According to HSE06 ΔSCF on r2SCAN+rVV10 geometries, a Cl atom (bonded to Ga of the surface) of reacted Cl2 (split into Cl (on N) and Cl (on Ga)) on bare GaN(10-10) (coverage 1.01 per nm²) (remark: its lab check passed, but had no case like this; other products may be lower) has a Cl 2p3/2 BE (vs. E_vac of the adsorbate-free surface, one-point calibration to experiment) of 203.35 eV.

According to HSE06 ΔSCF on r2SCAN+rVV10 geometries, a Cl atom (in a molecule with no bond to the surface; bonded to Hf; one of 2 alike) of intact adsorbed HfCp2Cl2 on NH₂- and NH-covered beta-phase Si₃N₄(0001) (6.0 and 6.0 per nm², respectively) (coverage 0.67 per nm²) (remark: its lab check passed, but had no case like this) has a Cl 2p3/2 BE (vs. E_vac of the adsorbate-free surface, one-point calibration to experiment) of 203.08 eV.

At the r2SCAN ΔSCF on r2SCAN+rVV10 geometries level, a Cl atom (in BCl2; bonded to B) of reacted BCl3 (split into BCl2 (on Ga and O) and Cl (on Ga)) on clean (010) surface of β-Ga₂O₃ (coverage 0.73 per nm²) (remark: its lab check passed, but had no case like this; the surface is metastable, as it has a lower form; other products may be lower) shows a Cl 2p3/2 BE (vs. E_vac of the adsorbate-free surface, one-point calibration to experiment) of 205.29 eV.